{"compound": "NbCo₂Si₂", "space_group": "No. 139", "method": "SevenNet-l3i5 (machine-learned potential)", "remark": "without LO-TO splitting", "highest zone-center phonon frequency [cm⁻¹]": 564}
{"compound": "ordered Sn₀.₂₅Si₀.₇₅", "space_group": "No. 164", "system": "under 6 GPa pressure", "method": "PBEsol", "remark": "without LO-TO splitting", "highest zone-center phonon frequency [cm⁻¹]": 500}
{"compound": "NiCoZr₂", "space_group": "No. 11", "system": "-0.5% (001) biaxial strain", "method": "PBEsol", "remark": "without LO-TO splitting", "highest zone-center phonon frequency [cm⁻¹]": 225}
{"compound": "AuAl", "space_group": "P213", "system": "on the lattice of PdAl", "method": "SevenNet-l3i5 (machine-learned potential)", "remark": "without LO-TO splitting", "highest zone-center phonon frequency [cm⁻¹]": 305}
{"compound": "BiLaSr₂O₆", "space_group": "No. 148", "method": "HSE06", "remark": "without LO-TO splitting", "highest zone-center phonon frequency [cm⁻¹]": 658}
{"compound": "ordered RuRh₂In₂.₅Ga₀.₅", "space_group": "No. 107", "system": "uniaxial [110] strain of +1%", "method": "PET-MAD-S 1.6 (machine-learned potential)", "remark": "without LO-TO splitting", "highest zone-center phonon frequency [cm⁻¹]": 229}
{"compound": "Sn₃S₅Se", "space_group": "No. 157", "system": "-0.75% (0001) biaxial strain", "method": "HSE06+D3(BJ)", "remark": "without LO-TO splitting", "highest zone-center phonon frequency [cm⁻¹]": 352}
{"compound": "ZnHgMgSe₃", "space_group": "No. 156", "system": "(112̄0)-plane biaxial strain: -3%, cell clamped out of plane", "method": "PET-MAD-S 1.6 (machine-learned potential)", "remark": "without LO-TO splitting", "highest zone-center phonon frequency [cm⁻¹]": 324}
{"compound": "Ga₂Ag₂Sc", "space_group": "No. 139", "system": "in the YAg₂Ga₂ lattice", "method": "HSE12s", "remark": "without LO-TO splitting", "highest zone-center phonon frequency [cm⁻¹]": 261}
{"compound": "InIr₂Y₂", "space_group": "No. 71", "system": "(100)-plane biaxial strain: +3%, cell clamped out of plane", "method": "PBEsol", "remark": "without LO-TO splitting", "highest zone-center phonon frequency [cm⁻¹]": 170}
{"compound": "krypton dichloride (KrCl₂)", "space_group": "No. 136", "method": "vdW-DF3-opt2", "remark": "without LO-TO splitting", "highest zone-center phonon frequency [cm⁻¹]": 500}
{"compound": "Cu₂NiRh", "space_group": "No. 225", "method": "PET-OMat-S (machine-learned potential)", "remark": "without LO-TO splitting", "highest zone-center phonon frequency [cm⁻¹]": 239}